DFT results

DFT (r2SCAN) run on Ruddlesden–Popper NaPrTiO4 finished: average electron effective mass = 0.92 mₑ
r2SCAN+rVV10 run on K3Sm2DyS6 in C2/m finished: average electron effective mass = 0.55 mₑ
r2SCAN+U run on Ca5MnO6 in C2/m finished: average electron effective mass = 0.75 mₑ
r2SCAN+rVV10 run on C6H9ClN4O5 in P-1 finished: average electron effective mass = 4.80 mₑ
DFT (r2SCAN) run on Ac3NpO7 in Cmcm finished: average electron effective mass = 13.00 mₑ
r2SCAN+U run on NiAlCrO4 in P4122 finished: average electron effective mass = 1.90 mₑ
DFT (r2SCAN) run on BiCoSe in P213 finished: average electron effective mass = 2.10 mₑ
r2SCAN+rVV10 run on C8H18Cl2Cu2S2 in P21/c finished: average electron effective mass = 4.00 mₑ
DFT (r2SCAN) run on Pr2Ge2O7 in P1 finished: average electron effective mass = 0.46 mₑ
r2SCAN+rVV10 run on ordered Cs0.4Na0.2Li0.4I in C2/m finished: average electron effective mass = 0.34 mₑ
DFT (r2SCAN) run on IrSiTe in P21/c finished: average electron effective mass = 1.00 mₑ
DFT (r2SCAN) run on YAm2TaO6 in P21/c finished: average electron effective mass = 1.00 mₑ